DFT results

CuLa₄Mg(110) surface (P4/mmm), 10.4 Å film by DFT (r2SCAN) => theoretical energy gap 0.00 eV
C14 Cr₂Ti (P6₃/mmc), Pt_Cr (6-fold site), 1 in 24 by DFT (r2SCAN) => cell length a 4.814 Å, cell parameter along the c axis 7.991 Å, mean distance between the dopant and its 6 nearest neighbours 2.514 Å, volume change per atom 0.927 %
As₂FeNiZr₄ (Pm) by PBEsol+DMFT => largest long-lived d-shell local moment in the paramagnetic state 0.360 μB, largest instantaneous d-shell moment m_inst 1.806 μB, m*/m_band 1.157
Y2RhAl4Ge2 (I4/mmm) by hybrid DFT (HSE06) => D(E) averaged from about 0.2 eV below to about 0.2 eV above EF 0.203 states/eV per atom